CoCsO2 in #64 | r2SCAN+U | distance to the next valence band of its spin: 0.11 eV
TiCrAgS4 in #10 | r²SCAN | distance to the next valence band of its spin: 0.00 eV
MnMg3O4 in #47 | r2SCAN+U | distance to the next valence band of its spin: 0.01 eV
Cr2BaO4 in #59 | r2SCAN+U | distance to the next valence band of its spin: 0.00 eV
SrFeP2O7 in P21/c | r2SCAN+U | distance to the next valence band of its spin: 0.00 eV
OsCa2Na3O6 in #12 | r²SCAN | distance to the next valence band of its spin: 0.04 eV
TcAg2TlCl8 in #2 | r2SCAN+rVV10 | distance to the next valence band of its spin: 0.50 eV
CoK5O2S in #123 | r2SCAN+rVV10 | distance to the next valence band of its spin: 0.01 eV
SnPuLi2Br8 in #2 | r2SCAN+rVV10 | distance to the next valence band of its spin: 0.11 eV
KMnCl3 in P4/mbm | r2SCAN+U | distance to the next valence band of its spin: 0.00 eV
CuCsF3 in #140 | r²SCAN | distance to the next valence band of its spin: 0.11 eV
FeIn2Te4 in I-4 | r2SCAN+rVV10 | distance to the next valence band of its spin: 0.45 eV
Cs3PuO4(OH)2·3H2O in #15 | r²SCAN | distance to the next valence band of its spin: 0.00 eV | distance to the valence top of the other spin: 0.12 eV
C2H8Cl2MnN4O2 in #45 | r2SCAN+rVV10 | distance to the next valence band of its spin: 0.19 eV
MgCuBi2Ba2F14 in #15 | r²SCAN | distance to the next valence band of its spin: 0.00 eV | distance to the valence top of the other spin: 0.60 eV
MnBiLiCl6 in #163 | r2SCAN+U+rVV10 | distance to the next valence band of its spin: 0.00 eV